Calculations on C6Al2Cl10N2S4 (P-1) (+1% uniaxial strain along [001]) with DFT (LDA) (remark: doubtful) yield a hole mass (harmonic mean over directions) of 2.546 m_e. With DFT-PBEsol, we obtain for Cs4CdZnGe2 (C2/m) (-3% equibiaxial strain in (001)) a hole mass (harmonic mean over directions) of 0.364 m_e, an energy relative to the unstrained cell of 6.119 meV/atom and a mean in-plane stress, positive in tension of -0.883 GPa.